Calculated properties

[r²SCAN+rVV10] polar o-ZrO2 with 6.25% of the cations replaced by Ce, +2% biaxially strained (001) film, disorder represented by a single Zr30Ce2O64 SQS, concerted polarization flip, polar and spacer layers exchanging roles (remark: not checked against measurements): energy difference between the reversed and initial states at fixed dopant positions = 0.0 meV per formula unit, half of the polarisation reversal 2P_s along the c-axis = 42.9 μC/cm²